Computed values

crystal; symmetry; system; measured; theory; computed largest eigenvalue gap in the neighborhood of the Fermi level [eV]; computed highest occupied to lowest unoccupied eigenvalue gap [eV]
rhombohedral barium titanate; -; lanthanum at the barium position (LaBa), 14.3% La doping; undoped BaTiO3 (tetragonal perovskite): band gap 3.2 eV (approximate value); WC; 1.969; 0.000
GeHf₅N₈; #6; -; -; PBE; 1.390; 1.390